Simulation summary

Crystal  Space group  Case  Method  Work function φ [eV]
TaRhCuGa (110) surface  No. 216  d_slab = 10.8 Å  r²SCAN  4.7